Computed values

amorphous oxide with a metal composition of In:Ga:Zn = 1:4:1, Ga atom (bonded to 4 O at 1.84 to 1.90 Å), sample 3, generated by quenching, no defect introduced; r²SCAN with semicore states (remark: such values missed their lab check; a learned potential made the glass); C_Q (e²qQ/h) of ⁷¹Ga 17.5 MHz
amorphous In-Ga-Zn oxide (In:Ga:Zn = 3:1:1), O atom (neighbours Zn at 1.84 Å (which has 4 O), Ga at 1.87 Å (4 O), In at 2.16 Å (6 O); 2.16 Å from the defect) at an O vacancy (charge +2; the missing O was bonded to 1 In, 1 Ga and 1 Zn; nearest metals In at 2.1 Å, Ga at 2.1 Å, Zn at 2.4 Å, In at 3.2 Å and Ga at 3.3 Å); r²SCAN with a full core hole (remark: such values missed their lab check; a learned potential made the glass); defect-induced shift of the same atom's O K-edge onset -0.12 eV; O K-edge XAS spectral centroid relative to that of the same atom in the absence of the defect 0.15 eV
3C-SiC in F-43m, C on Si's site next to C on Si's site, 3C polytype, charge +1, spin 1/2, about Cs symmetry, nucleus: C with 4 Si at 1.88 to 1.89 Å, 2.93 Å from the atom with the most spin, mean of 2 alike; DD-PBE0 on HSE06 geometries; isotropic HFCC for ¹³C 13.5 MHz; dipolar ¹³C hyperfine coupling constant T (A∥ = a_iso + 2T) 4.08 MHz; net unpaired spin inside the atomic Voronoi polyhedron 0.037 electrons
bare monoclinic-phase HfO₂ (1̄11) substrate, intact adsorbed Zr(NMe2)4, adsorption density 0.76 nm⁻²; r²SCAN on r²SCAN+rVV10 geometries; adsorption-induced vacuum level shift ΔE_vac (relative to the surface without adsorbate) -0.64 eV
monoclinic ZrO₂(1̄11) hydroxylated to 4.5 bridging OH/nm², reaction O-H* + Zr(OtBu)4 → O-Zr(OtBu)3* + tBuOH (first ligand exchange), A_cell = 1.33 nm²; transition-state theory on r²SCAN+rVV10 (remark: this method missed its lab check on barriers; the products lie above the transition state); lg(k/s⁻¹) for passage over the barrier from the adsorbed state at 100 °C 2.4; lg(k/s⁻¹) for passage over the barrier from the adsorbed state at 200 °C 4.5; lg(k/s⁻¹) for passage over the barrier from the adsorbed state at 300 °C 5.9; lg(k/s⁻¹) for passage over the barrier from the adsorbed state at 400 °C 6.8
rearranged form of fluorinated α-Al2O3(1-102), with terminal F and bridging F, after adsorbing 4.9 HF per nm², removal of one surface atom as H2O(g), 1.22 nm² slab cell; RPBE//r²SCAN+rVV10 (remark: not checked against measurements; a rebuilt layer, which a real surface needn't reach; an upper bound); removal energy of the most easily removed site found, with surface species providing any ligands 1.50 eV
alpha-quartz SiO₂, C dopant on a Si site complexed with a C dopant on a Si site, lowest-energy structure taken separately for each charge; DFT-HSE06 (remark: the supercell may bias an open shell's anisotropy; not checked against measurements); lowest principal value of the elastic dipole tensor for q = +1, E_F = E_VBM (positive = expansive) -11.4 eV; middle principal elastic dipole moment at charge +1, Fermi level at VBM (sign convention: positive expands the crystal) -3.7 eV; highest principal component of the elastic dipole tensor, P_max (charge state +1, Fermi level at the valence band maximum, positive for expansion of the host) 0.3 eV
reaction MoO2(acac)2* → MoO(acac)2* + O* on Mo(321), acac: acetylacetonate; optB88-vdW//rev-vdW-DF2 (remark: the same calculation in rev-vdW-DF2 missed its lab check; the barrier may be far too high, as the path may not begin at the reactant's lowest pose); forward activation barrier from the adsorbed reactant 0.64 eV; TS energy vs. gas-phase reactant -6.33 eV